Q: What does BEEF-vdW on rescaled rev-vdW-DF2 geometries give for the CoAl(110) slab with one Ge atom substituted at the Co site 4.1 Å below its Al/Co-terminated surface (remark: the same calculation in rev-vdW-DF2 missed its lab check on pure metals)?
A: The ΔE for host + Ge(s) → host with Ge replacing one Co + Co(s, ferromagnetic) is 2.74 eV.

Q: What does RPBE on rescaled rev-vdW-DF2 geometries give for substitutional As at the Co site 3.8 Å below the Si-terminated CoSi2(111) surface (remark: the same calculation in rev-vdW-DF2 missed its lab check on pure metals; the thin clean slab is slightly more stable with its upper planes slid)?
A: The substitution energy of As for Co (As referenced to gas-phase AsH3 minus 3/2 H2, Co to ferromagnetic bulk Co) is 1.83 eV.

Task: estimate the BEEF-vdW on rescaled rev-vdW-DF2 geometries result for one B atom filling a monovacancy 3.1 Å beneath the W(100) surface (structural relaxation displaces boron from the site) (remark: the same calculation in rev-vdW-DF2 missed its lab check on pure metals).
Answer: ΔE_sub (B from BH3(g) − 3/2 H2(g), W to W(s)) 1.52 eV and energy of segregation from the corresponding site 4.6 Å deep to this site (negative if favorable) -0.65 eV

Task: estimate the rev-vdW-DF2 result for Zn_Si in tetragonal MoSi2(110) (Mo/Si termination, site depth 2.3 Å) (remark: this method missed its lab check on pure metals).
Answer: reaction energy ΔE for host + Zn(s) → Zn-substituted host + Si(s) 1.29 eV and energy of segregation from the corresponding site 4.5 Å deep to this site (negative if favorable) 0.10 eV